First-principles data

Calculations on SrCaGe in P4/nmm with r²SCAN yield an E_f of -0.67 eV per atom.
Calculations on Zn2NCl in Pna2_1 with r2SCAN+rVV10 yield a shear modulus of 27 GPa and an elastic modulus (E) of 69 GPa.
With r2SCAN+rVV10, we obtain for Na6LiBa2 in C2/m (remark: the magnetic order is undecided) a magnetic moment per atom of 0.06 μB/atom.
With r²SCAN, we obtain for Nb2OsB2 in P4/mnc a volume per atom of 11.9 Å^3/atom.
Calculations on Na2Ti2O5 in C2/m with HSE yield a calculated minimum direct band gap of 4.89 eV.
With r2SCAN+rVV10, we obtain for Sc3SbTe2 in Immm a shear modulus of 38 GPa and an elastic modulus (E) of 96 GPa.
With r²SCAN, we obtain for FeCo5 in Cmmm a largest local moment of 2.95 Bohr magnetons, a magnetisation μ0M of 2.10 T, a magnitude of the spin polarization at the Fermi level of 55 % and an energy of the lowest non-ferromagnetic order relative to the ferromagnetic state of 153 meV per magnetic atom.
With r²SCAN, we obtain for the (611) surface of Sr3Rh4Sn4 in I-43m a surface formation energy of 1.11 J/m2.
With r²SCAN, we obtain for Cu2HgSnTeSe3 in Cm a volume per atom of 26.0 Å^3/atom.
Calculations on Rb2LiTbCl6 in Fm-3m with r2SCAN+rVV10 yield a shear modulus of 15 GPa and an elastic modulus (E) of 37 GPa.
Calculations on Cr15Ta16WO88 in R3m with HSE yield a calculated band gap of 3.17 eV.
Calculations on LiGeSbTe3 in P1 with r2SCAN+rVV10 yield a calculated band gap of 0.24 eV.